Computed values

| Crystal | Space group | System | Functional | Remark | Average volume per atom [Å3/atom] |
|---|---|---|---|---|---|
| BaTiO$_2$S | Pm | ε_[010] = -1.6%, uniaxial | SevenNet-0 (machine-learned potential) | - | 18.3 |
| ZnSc$_2$GeO$_6$ | P$\bar{6}$m2 | - | PBEsol | - | 11.3 |
| Bi$_3$TeSe$_2$ | P$\bar{3}$m1 | biaxial ε$_∥$ = +3%, (0001) plane | GFN1-xTB (tight binding) | - | 28.5 |
| IrMoO$_4$ | Cmmm | 15 GPa | PET-OMat-S (machine-learned potential) | not the ground state | 10.8 |